First-principles data

- tetragonal SrOsPH (P4/nmm): r2SCAN+rVV10 density 7.53 g/cm³, energy above competing phases 16 meV/atom, cohesive energy 4.87 eV/atom, states at Fermi level 0.19 per eV per atom
- RuTe2 (Pa-3): r2SCAN meta-GGA density 8.85 g/cm³, energy above competing phases 11 meV/atom, cohesive energy 4.00 eV/atom; vs experiment: density 9.066 g/cm³ (pyrite)
- orthorhombic CaAl$_{2}$ThO$_{6}$ (Pmn2$_{1}$): r2SCAN meta-GGA density 6.68 g/cm³, energy above competing phases 27 meV/atom, cohesive energy 6.78 eV/atom
- orthorhombic NaCuZrS$_{3}$ (Cmcm): r2SCAN meta-GGA density 3.87 g/cm³, cohesive energy 4.67 eV/atom
- hexagonal KNbTe$_{2}$ (P6$_{3}$/mmc): r2SCAN meta-GGA density 5.66 g/cm³, cohesive energy 3.74 eV/atom
- monoclinic Ba$_{6}$B$_{14}$O$_{27}$ (C2): r2SCAN meta-GGA density 3.61 g/cm³, energy above competing phases 31 meV/atom, cohesive energy 6.58 eV/atom
- orthorhombic Ba$_{3}$CaTi$_{4}$O$_{12}$ (Amm2): r2SCAN meta-GGA density 5.44 g/cm³, energy above competing phases 22 meV/atom, cohesive energy 6.45 eV/atom
- tetragonal LiBaBiTe (P4/nmm): r2SCAN+rVV10 density 6.28 g/cm³, energy above competing phases -6 meV/atom, cohesive energy 3.51 eV/atom, states at Fermi level 0.12 per eV per atom
- tetragonal ZrZnGe (I4/mmm): r2SCAN meta-GGA density 7.31 g/cm³, energy above competing phases -9 meV/atom, cohesive energy 4.28 eV/atom, states at Fermi level 0.36 per eV per atom
- hexagonal rubidium (Rb) (P6$_{3}$/mmc): r2SCAN+rVV10 density 1.54 g/cm³, energy above competing phases 1 meV/atom, cohesive energy 0.83 eV/atom, states at Fermi level 0.87 per eV per atom; vs experiment: Rb (Im-3m): density 1.53 g/cm³ (at STP), cohesive energy 82.2 kJ/mol, or 0.852 eV per atom
- SrCo4Si2P10 (Pnnm): r2SCAN meta-GGA density 4.77 g/cm³, energy above competing phases 47 meV/atom, cohesive energy 4.31 eV/atom
- orthorhombic TaNS (Pmmn): r2SCAN+D4 density 7.17 g/cm³, energy above competing phases 0 meV/atom